A slab model of the (001) surface of WGeSi (~12 Å thick ({101} of the parent tetragonal lattice), outermost Ge replaced by Ta) was studied in LDA, where its work function φ equals 3.92 eV.
Within LDA, the (11-20) facet of Zn2SeTe in P3m1, no. 156 (8.4 Å thin film) is found to have an ionisation energy of 5.75 eV.
Within PBE+D3(BJ), a two-dimensional crystal of TiSn2S4Se2 in C2/m, no. 12 (1-layer) is found to have a ΔHf of -0.59 eV per atom.
SrCaF4 in P4/mmm, no. 123 was studied in RPBE+D3, where its calculated widest DOS gap near the Fermi level EF equals 7.095 eV and its calculated occupied-unoccupied gap equals 7.095 eV.
Zr3MoC4 in C2/m was studied in PET-OMAD-S (machine-learned potential), where its ΔHf equals -0.73 eV per atom.
A neutral C-on-N antisite (site 2 of 2) in Ti4CN3 in P4/mmm (32-atom cell) was studied in PBE, where its electronic density of states near the Fermi level (within about 0.4 eV) equals 0.355 states/eV per atom.
Ge2SnSiO8 in Immm, no. 71 was studied in MACE-MPA-0 (machine-learned potential), where its transverse sound velocity vt of the polycrystalline aggregate equals 4.449 km/s and its elastic Debye temperature θD equals 683.4 K.
A neutral Br interstitial in wurtzite LiBr in P63mc (36-atom cell, Li-rich) was studied in PET-OMat-S (machine-learned potential), where its formation enthalpy equals 4.45 eV.
Within PBE, CrTaO4 in Cmmm is found to have a lattice constant a of 6.519 Å, a length of lattice vector b of 6.640 Å, a c-axis lattice parameter of 3.074 Å, a ρ of 7.411 g/cm^3, a mean nearest-neighbour distance of 1.996 Å and a separation of the closest pair of atoms of 1.985 Å.
The neutral P vacancy in LiLaSnP2 in Pmmm, no. 47 (30-atom simulation cell, with respect to the elemental phases) was studied in r²SCAN (remark: doubtful: it includes the strain energy of another functional's geometry), where its formation enthalpy equals 0.87 eV.
Within LDA (VWN), the (001) surface of rock-salt SnTe in Fm-3m (15.7 Å film) (remark: doubtful: it includes the strain energy of another functional's geometry) is found to have an E_surf of 0.31 J m-2.
Within MACE-MPA-0 (machine-learned potential), the (010) facet of Y2GaSn2As in Amm2, no. 38 (8.8 Å thin film) is found to have an E_surf of 0.75 J m-2.
Within PBE, Si2CGe in Pmn2_1, no. 31 is found to have a lattice constant a of 3.442 Å, a length of lattice vector b of 7.190 Å and a c-axis lattice parameter of 4.916 Å.
The (110) facet of D03-ordered triiron aluminide (8.1 Å thin film) was studied in LDA, where its work function φ equals 5.01 eV.
Within LDA, a two-dimensional crystal of 6H-cadmium iodide in P3m1, no. 156 (2-layer stack) is found to have an EA of 4.15 eV.
Within PBE, the (010) facet of titanium dioxide in Pnma, no. 62 (7.5 Å thin film) is found to have an EA of 4.46 eV. When TiO2 (phase not stated) is measured, the electron affinity is 4.2 eV (approximate, solar cell photoanode).